Calculated properties

Chlorine at an interstitial site in B1 MgO was studied in DD-RSH-CAM (remark: the guest may have taken a host atom's site; this charge state isn't settled), where its distance from the Cl atom to its nearest neighbour, Mg (charge +3) equals 2.32 Å.